DFT results

| Compound | Space group | System | Theory | Remark | Result |
|---|---|---|---|---|---|
| chalcopyrite silver aluminum disulfide | - | (211) surface plane | r2SCAN+rVV10 | - | surface energy per unit area 0.81 J/m2 |
| Li2Tb2Ni15 | R-3m, no. 166 | - | r2SCAN | 4f moments left out | largest atomic magnetic moment 0.54 μB; μ_0M 0.32 T; absolute spin polarisation at the Fermi level 62 %; energy by which FM order is favored over the best competing order 27 meV per magnetic atom |